Calculated properties

Zn-site-doped InGaZnO<sub>4</sub> (R3m, Si/(Si + Zn) = 4 at.%, N_Si = 4.9×10²⁰ cm⁻³), periodically doped crystal, Ga and Zn segregated by layer, neutral dopants in a C<sub>s</sub> configuration, cell held at the pristine r2SCAN size and shape, no spin-orbit interaction | TASK on r2SCAN geometries (remark: not checked against measurements) | carrier group velocity at the Fermi surface divided by that of the pristine host band, corrected for the array's zone folding: 1 | unfolded spectral weight at the Fermi level: 96 % | proportion of the band's wavefunction weight on Si sites at E = E<sub>F</sub>: 0.1 % | band weight on replaced host atom (undoped, at FS): 0.3 %
HCOOH* dissociation to CHOH* + O* on F/Mo(321) with 10.8 F atoms/nm², slab cell with a surface area of 1.11 nm² | harmonic transition-state theory on r2SCAN+rVV10//rev-vdW-DF2 (remark: the same calculation in rev-vdW-DF2 missed its lab check on clean surfaces' barriers) | log10 of the forward rate coefficient in s⁻¹ at 200 °C: 9.0 | log10 of the forward rate coefficient in s⁻¹ at 300 °C: 9.5 | log10 of the forward rate coefficient in s⁻¹ at 400 °C: 9.9 | log10(k<sub>rev</sub>/s⁻¹) at 300 °C, per site at unit coverages: 4.0
Si2N2O [Cmc21], Cr on Si's site, charge +1, spin 1/2, about C1 symmetry | r2SCAN on HSE06 geometries | total chromium spin population: 1.06 electrons | total nitrogen spin population: -0.11 electrons | total oxygen spin population: 0.01 electrons | total silicon spin population: 0.04 electrons
sapphire (Al<sub>2</sub>O<sub>3</sub>), C–Mg defect pair (C<sub>O</sub>–Mg<sub>Al</sub>), charge 0, spin 1/2, about C1 symmetry, nucleus: Al with 5 O at 1.79 to 2.06 Å and 1 C at 2.00 Å, 2.0 Å from the atom with the most spin | HSE06 hybrid DFT (remark: the sign means little, as η is near 1) | e²qQ/h of ²⁷Al: -6.67 MHz | EFG asymmetry parameter η: 0.90
bilayer of GaSe-type GaInS2 (S-Ga-In-S from the bottom) on SnS2 with its upper layer shifted 1/6 of the cell's long diagonal from AbC CaaC stacking, sites lettered bottom to top, anions in capitals, strained to a common lattice, AbC AbbA at 1/3 | r2SCAN+rVV10 (remark: not checked against measurements) | energy relative to AbC AbbA stacking: 47.02 meV per unit cell | interlayer spacing d (between the facing atomic planes): 3.499 angstrom | change in electrostatic potential from the bottom vacuum to the top vacuum: -414.2 mV
a bilayer of GaSe-type GaInS2 (S-Ga-In-S from the bottom) on ZrS2 sliding from AbC AccA to AbC BaaB stacking, sites lettered from the bottom, anions in capitals, strained to a common lattice | optB86b-vdW (remark: not checked against measurements) | lattice parameter: 3.688 angstrom | electrostatic potential step change (top − bottom, in vacuum): -49.3 mV | switchable 2D polarisation (half the magnitude of the change in vertical dipole per unit area): 0.218 pC/m | peak sliding shear stress from AbC AccA stacking: 346 MPa
Sb at the Cu(111)/TiN(111) coincidence interface with Ti-terminated TiN, one impurity atom per 0.66 nm², near-coincidence match of 4:3 surface cells, in-plane rotation 30°, misfit accommodated by straining TiN -2.4% and -2.4% | GGA-PBEsol (remark: the same calculation in r2SCAN missed its lab check; an idealized interface, with no sites tried inside the TiN; the conductor would break within itself first) | change in ideal work of separation per segregant atom, Rice-Wang thermodynamic model, segregant on the Cu fracture surface (negative if embrittling): -1.25 eV
hydroxylated bixbyite In2O3(111), with 3.4 bridging OH per nm², reaction O-In(NMe2)2* + H2O → O-In(NMe2)(OH)* + HNMe2 (co-reactant's ligand exchange; following O-H* + In(NMe2)3 → O-In(NMe2)2* + HNMe2; the grafted In is bonded to two O of the surface), 1.78 nm² cell | r2SCAN+rVV10 (remark: not checked against measurements) | precursor-state adsorption energy before reaction (negative = bound): -1.33 eV | reaction energy from separated reactants to separated products: -0.10 eV | best-site reaction energy including product desorption, from separated reactants to separated products (best of the sites found): -0.16 eV | pre-desorption reaction energy, from separated reactants to adsorbed products: -0.97 eV | energy cost of desorbing the gaseous product from the surface: 0.88 eV
monoclinic HfO<sub>2</sub> [P2<sub>1</sub>/c], Al–Ti defect pair (Al<sub>Hf</sub>–Ti<sub>Hf</sub>), charge 0, spin 1/2, about C1 symmetry, nucleus: Hf with 7 O at 2.04 to 2.26 Å, 3.65 Å from the atom with the most spin | PBEsol on HSE06 geometries (remark: a lower, rearranged state exists; the isotropic part lacks core polarization) | A<sub>iso</sub>(¹⁷⁷Hf): -2.90 MHz | axial part (A∥ − A<sub>iso</sub>)/2 of the ¹⁷⁷Hf hyperfine tensor: -0.04 MHz
MgO [Fm-3m], Ga–N defect pair (Ga<sub>Mg</sub>–N<sub>O</sub>), charge -1, spin 1/2, about C4v symmetry, nucleus: Mg with 6 O at 2.02 to 2.11 Å, 4.24 Å from the atom with the most spin, mean of 4 alike | r2SCAN on HSE06 geometries (remark: this charge is never the stable one) | C<sub>Q</sub>(²⁵Mg): -4.23 MHz | integrated spin magnetization in the atom's Voronoi volume: 0.008 electrons
aqueous conversion of [Zr(HPO4)2(OH)(H2O)2]⁻ (pentagonal bipyramidal, singlet, ligand bound by 4 phosphoryl O, protonated at phosphoryl O ×2) to [Zr(HPO4)2(OH)(H2O)3]⁻ (pentagonal bipyramidal, singlet, ligand bound by 3 phosphoryl O, protonated at phosphoryl O ×2), balanced by liquid water; ligand, in any protonation state: phosphate | r2SCAN-D4/SMD//B3LYP-D4 with no outer waters (remark: not checked against measurements) | standard Gibbs energy change at 25 °C: 0.8 kJ mol⁻¹
4H-SiC, S–C defect pair (S<sub>C</sub>–C<sub>i</sub>), 4H polytype, charge +1, C1 symmetry, local vibrational mode: the highest of 2 found about its light atoms, mainly a stretch of C-C | PBEsol at r2SCAN's lattice | harmonic vibrational frequency: 1382 1/cm
H-transfer step from adsorbed CH<sub>3</sub>C(CH<sub>2</sub>)O to the W(110) surface, CH<sub>3</sub>C(CH<sub>2</sub>)O* → CH<sub>3</sub>C(CH)O* + H* | rev-vdW-DF2 (remark: this method missed its lab check) | E<sub>TS</sub> − E<sub>IS</sub>, with the adsorbed reactant as initial state: 0.41 eV
tetragonal SrTiO3 [I4/mcm], Cr on Ti's site, charge +1, spin 1/2, about C1 symmetry, nucleus: Cr with 6 O at 1.75 to 2.11 Å, part of the defect and with the most spin | HSE06 hybrid DFT (remark: transition-metal guests' couplings missed their lab check; some of the distortion may be the host's own; the orbital term is left out, and may be large) | weakest principal component of the chromium-53 hyperfine interaction: -2.03 MHz | ⁵³Cr A-tensor principal component of second-largest magnitude: 5.91 MHz | ⁵³Cr principal hyperfine coupling constant (largest in magnitude): 80.9 MHz | core-polarization contribution to the ⁵³Cr isotropic hyperfine constant: 58.2 MHz
bixbyite-structure Y<sub>2</sub>O<sub>3</sub>(111) slab, originally clean, partially S-exchanged (6.2 O per nm² replaced), 1.94 nm² slab cell | r2SCAN+rVV10 (remark: a rebuilt layer, which a real surface needn't reach) | average Bader charge on added S atoms coordinated to 3 Y: -1.34 e | average S–Y bond length of added S bonded to 3 Y: 2.672 angstrom
zinc-blende GaAs, O–O defect pair (O<sub>As</sub>–O<sub>As</sub>), charge +2, C2v symmetry, local vibrational mode: the 5th highest of 6, shared by the defect's O and O | r2SCAN meta-GGA | harmonic vibrational frequency: 304 1/cm | ω<sub>harm</sub> (¹⁸O substituted for ¹⁶O at both defect O atoms): 292 1/cm
scission of surface-bound CH<sub>2</sub>C(O)CHCO into surface-bound CH<sub>2</sub>C(CH)O and CO on Pt(111) | RPBE//rev-vdW-DF2 (remark: not checked against measurements) | reaction energy with each species adsorbed separately: -0.73 eV
thermal ALD of NiSi<sub>2</sub> on Si-terminated NiSi<sub>2</sub>(111) using Ni(allyl)Cp followed by SiH<sub>3</sub>Cl, doses: 10 Pa for 2 s then 100 Pa for 10 s, with 5 s purges | a mean-field microkinetic model on rev-vdW-DF2 (worse than guessing on published processes) (remark: this model missed its lab check; growth from the precursor alone may be false; the model has no sink for the precursor's carbon, so any that stays limits growth; some by-products' volatility is assumed; saturation is unsure, as dense layers rebuild the surface; no growth of NiSi2, with solid C favoured; that may be false, as this functional puts deposition too far uphill) | net Ni GPC at 200 °C: 0.0080 atoms/nm² | net Si GPC at 200 °C: 0.00 atoms/nm²
aqueous equilibrium [Ge(C<sub>2</sub>O<sub>4</sub>)(OH)<sub>3</sub>(H<sub>2</sub>O)]⁻ + C<sub>2</sub>H<sub>2</sub>O<sub>4</sub> ⇌ [Ge(C<sub>2</sub>O<sub>4</sub>)<sub>2</sub>(OH)(H<sub>2</sub>O)]⁻ + 2 H<sub>2</sub>O, ligand, in any protonation state: oxalate | DLPNO-CCSD(T)/CBS//B3LYP-D4 plus ωB97M-V/SMD solvation with no outer waters (remark: not checked against measurements, and ωB97M-V/SMD's mean absolute error on binding constants is 9.3 log units) | log K at 25 °C: 9.4
AlN(10-10), with one F on each top Al and one H on each top N, surface Al atom (bonded to 3 N, and to Cl of the adsorbate; 1.5 Å below the adsorbate-free surface's top heavy atom) beside reacted SiH2Cl2 (split into ClFH2Si (with F from the slab, with no bond to the surface) and Cl (on Al)), surface concentration Γ = 1.08 nm⁻² | r2SCAN+rVV10 (remark: other products may be lower) | length of the Al–N bond: 1.89 angstrom | Al(surface)-Cl(adsorbate) bond distance: 2.12 angstrom
amorphous In-Ga-Zn oxide (In:Ga:Zn = 1:3:6), Zn atom (bonded to 4 O and 1 H; to 4 O without the defect; 1.93 Å from the defect) at interstitial H (charge -1; as H on metal; nearest metals Zn at 1.7 Å, Zn at 1.8 Å, Zn at 1.9 Å, Zn at 2.4 Å and Ga at 3.1 Å) | LAK on r2SCAN geometries (remark: such values missed their lab check; a learned potential made the glass; usually not the lowest form at this charge; includes a lasting rearrangement of the glass) | nuclear quadrupole coupling constant C_Q of ⁶⁷Zn: -7.2 MHz
Al<sub>3</sub>Ni<sub>2</sub> [P-3m1], Ge replacing Al, most stable of the symmetry-inequivalent sites | r2SCAN meta-GGA | net Bader charge of germanium: -0.38 e | Ge site moment, m(Ge): 0 μ_B | defect relaxation volume: -0.7 Å³ | shortest germanium-nickel distance: 2.40 angstrom | shortest germanium-aluminum distance: 2.74 angstrom
beta-Si<sub>3</sub>N<sub>4</sub>, Mg–P defect pair (Mg<sub>Si</sub>–P<sub>Si</sub>), charge 0, spin 1/2, about C1 symmetry, nucleus: N with 2 Si at 1.74 Å and 1 Mg at 2.00 Å, with the most spin | DD-PBE0 on HSE06 geometries | isotropic ¹⁴N hfcc: 23.5 MHz | ¹⁴N dipolar HFCC A<sub>dip</sub> (A∥ = A<sub>iso</sub> + 2A_dip): 36.1 MHz | quadrupolar coupling constant C<sub>Q</sub> for nitrogen-14: 5.05 MHz | integrated spin magnetization in the atom's Voronoi volume: 0.749 electrons
ZnGaInO<sub>4</sub> [P2/m], Hf–Li defect pair (Hf<sub>In</sub>–Li<sub>Zn</sub>), Ga and Zn ordered in rows, charge +1, spin 1/2, on the In site with 6 O at a mean 2.19 Å, about C1 symmetry, nucleus: Hf with 7 O at 2.05 to 2.36 Å, part of the defect, 4.34 Å from the atom with the most spin | PBEsol on HSE06 geometries (remark: the isotropic part lacks core polarization) | A<sub>iso</sub>(¹⁷⁷Hf): -1.91 MHz | axial part (A∥ − A<sub>iso</sub>)/2 of the ¹⁷⁷Hf hyperfine tensor: 0.10 MHz